Q: What does PET-MAD-S 1.6 (machine-learned potential) give for Au2SnSSe2 in Cmc2_1 (remark: doubtful: it relaxed to a cell whose proportions differ from the given one's by over 8%; without LO-TO splitting)?
A: The maximum zone-center phonon frequency (no LO-TO splitting) is 343 cm⁻¹.

Q: What does HSE06 give for Ba2HfPdO6 in Fm-3m?
A: The calculated Eg is 2.6 eV.

Q: What does PBEsol give for Rb2PdF5 in P4/mmm?
A: The heat of formation is -2.1 eV/atom.

Task: estimate the rVV10 result for Cr2CP2 in R-3m.
Answer: bulk modulus 174 GPa